Pb3NiSr (I4mm, tetragonal); OFR2; electronic density of states near the Fermi level (within about 0.4 eV): 0.429 states/eV per atom
ordered BiSbSe1.5Te1.5, As-on-Se substitution (3-fold site) in a sheet, 1 out of 6; DFT (r2SCAN) (remark: doubtful); work function Φ: 5.4 eV